Q: What does r2SCAN+rVV10 shifted to the HSE06 gap give for Cs2CeCu2Se4 (C2/m)?
A: The long-wavelength refractive index is 2.63, the ε∞ is 6.90, the refractive index at a wavelength of 589 nm is 2.92, the long-wavelength Δn is 0.578, the optical birefringence at 589 nm is 0.889 and the optical absorption edge at 1 μm⁻¹ (direct transitions only) is 1.37 eV.

Q: What does r²SCAN give for Ti₄NiC₂ (Cmcm, No. 63)?
A: The average QTAIM atomic volume of Ti is 9.9 Å³, the average QTAIM atomic volume of Ni is 20.2 Å³ and the average QTAIM atomic volume of C is 13.4 Å³.

Task: estimate the r2SCAN+rVV10 result for CsCe₂Te₆ (Amm2, No. 38).
Answer: formation energy per atom -1.23 eV/atom

Q: What does r²SCAN give for BaPdCuP2 (I-4m2)?
A: The worst-axis resistivity scaling figure of merit ρ0 × λ is 20.7 ×10⁻¹⁶ Ω m².